Calculated properties

At the binary-encounter-Bethe (BEB) theory on G0W0 levels//ωB97X-D3(BJ) level, gaseous nPrCOOH (name: butyric acid) (remark: not checked against measurements) shows a total EI cross section (100 eV) of 13.5 Å², a total EI cross section (200 eV) of 11.1 Å², a total EI cross section (500 eV) of 6.66 Å² and a total EI cross section (1000 eV) of 4.08 Å². According to HSE06 ΔSCF, a Zr atom (bonded to 6 O at 2.03 to 2.28 Å and 1 H at 2.05 Å; bonded to the added H; 5.0 Å into the amorphous Hf0.5Zr0.5O2 from the SiO2/Hf0.5Zr0.5O2 interface nearest the channel's upper face) at interstitial H (charge -1; 4.7 Å into the amorphous Hf0.5Zr0.5O2 from the SiO2/Hf0.5Zr0.5O2 interface nearest the channel's lower face) in a stack of (001) silicon with Hf0.5Zr0.5O2 over an interlayer of SiO2 (remark: atoms' shifts narrowly missed their lab check; one small model of the interface; a final state kept from drawing electrons into an empty level) has a Zr 3d binding energy shift relative to the average inside the defect-free amorphous Hf0.5Zr0.5O2 of -0.46 eV. According to harmonic transition-state theory on RPBE//rev-vdW-DF2, the reaction Cu(hfac)(vtms)* + H* → Cu(vtms)* + Hhfac* on Cu(111) (Hhfac: hexafluoroacetylacetone (enol), hfac: hexafluoroacetylacetonate, vtms: vinyltrimethylsilane, SiC5H12) (remark: the saddle is only one stage's, and another may be higher; DFT didn't follow the whole path) has a log10(k_f/s⁻¹) at 200 °C, per site at unit coverages of 5.5, a log10(k_f/s⁻¹) at 300 °C, per site at unit coverages of 6.9, a log10(k_f/s⁻¹) at 400 °C, per site at unit coverages of 7.9 and a log10(k_rev/s⁻¹) at 300 °C, per site at unit coverages of 4.3. At the RPBE on r2SCAN geometries level, the point defect Sc_Si in orthorhombic titanium monosilicide (Pnma) (remark: not checked against measurements) shows a defect formation energy of dissolved Sc, chemical potentials fixed by bulk Sc and bulk Si of 3.33 eV. At the HISS level, a near-interfacial C_i defect in the SiO2-on-4H-SiC(1-100) structure (depth 0.6 Å in amorphous SiO2 measured from interface 2, bonds to 1 O and 1 Si in the +2 charge state and to 3 Si in the -2 state) (remark: one site in one model; shallow levels aren't counted; includes a wider rearrangement of the stack) shows a favored charge state with the Fermi energy at the 4H-SiC VBM of 1 e and a stable charge state for E_F at the 4H-SiC conduction band minimum of -1 e. At the ωB97M-V/SMD//B3LYP-D4 level, transition state 3 for aqueous-phase rupture of the Si–N bond by H₂O with NH3 assistance in a Si(NH2)(OH)2-NHSiH3 cluster representing silicon nitride (3 further explicit waters, etchant at 1 mol/L, associative path; at this point: H transfer) shows a Wiberg bond index of the Si–N bond to the leaving group of 0.52, an intrinsic atomic orbital (IAO) charge on the Si center of 1.82 e and a leaving N atom charge (IAO) of -1.04 e. At the rev-vdW-DF2 level, the reaction Ru(chd)(CO)3* → Ru(chd)(CO)2* + CO* on Ru(10-15) precovered with 5.9 CO per nm² (1.69 nm² cell, chd: 1,3-cyclohexadiene) (remark: this method missed its lab check on clean surfaces' barriers; the clean surface was searched harder than the layer; it binds differently on the clean surface) shows a change in transition-state energy from the clean surface, with both energies relative to the gas of 0.24 eV. According to r²SCAN, an ordered alloy with Si on 1 of 16 Mo sites in molybdenum (Im-3m) (uncharged Mo15Si ordered cell, symmetry Pm-3m, pulled along [100] under uniaxial stress) has a strain perpendicular to both the pulling direction and [010] at 15% axial extension of -4.6 %. At the r²SCAN level, an O atom (bonded to 2 Ga and 1 Zn at 1.80 to 2.07 Å) in amorphous Ga-Zn oxide (Ga:Zn = 2:1) (defect-free, quenched sample 4) (remark: such values missed their lab check; a learned potential made the glass) shows a ¹⁷O NMR quadrupolar coupling parameter C_Q of 4.24 MHz and an asymmetry parameter of the nuclear quadrupole interaction of 0.53. According to HSE06 + one-dimensional multiphonon theory, the point defect Hg_Mg in magnesium oxide (net magnetization 2 μB (q = +2), 1 μB (q = +1)) (remark: other routes probably dominate; depends on where the coupling is taken; such values missed their lab check badly, and real capture can be far faster) has a hole capture cross-section σ_p at 300 K via direct multiphonon emission, defect charge q = +1 before capture of 5.3e-22 cm², a hole capture cross-section σ_p at 150 K via direct multiphonon emission, defect charge q = +1 before capture of 6.5e-23 cm², a hole capture cross-section σ_p at 450 K via direct multiphonon emission, defect charge q = +1 before capture of 1.5e-21 cm², a C_p (300 K, direct multiphonon capture, defect charge q = +1 before capture) of 4.1e-15 cm³/s and an E_a of the hole-capture cross-section σ_p(T) around 300 K (initial charge state q = +1) of 0.07 eV. According to LAK on r2SCAN geometries, a Zn atom (bonded to 4 O; 3.38 Å from the defect) at interstitial H (charge -1; as a hydroxyl; nearest metals Zn at 2.2 Å, Zn at 2.4 Å, Zn at 2.5 Å, Zn at 2.6 Å and Zn at 2.7 Å) in amorphous Ga-Zn oxide (Ga:Zn = 1:2) (remark: such values missed their lab check; a learned potential made the glass; metals trap two of the electrons, and in HSE06 such forms are almost never as stable as charge +1; includes a lasting rearrangement of the glass) has a C_Q(⁶⁷Zn) of 28.8 MHz. According to a mean-field microkinetic model on optB88-vdW//rev-vdW-DF2 (worse than guessing on published processes), thermal ALD of Ni on Ni(111) from NiCl2, then NH3, then H2 (doses: 10 Pa for 2 s then 100 Pa for 10 s then 100 Pa for 10 s, with 5 s purges) (remark: this model missed its lab check; depends on steps whose barriers are unknown; growth may be false or begin too cold, as the functionals may put it too far downhill; self-limited growth) has a net number of Ni atoms deposited per unit area per cycle at 200 °C of 1.7 atoms/nm², a net number of Ni atoms deposited per unit area per cycle at 300 °C of 3.2 atoms/nm² and a net number of Ni atoms deposited per unit area per cycle at 400 °C of 4.9 atoms/nm².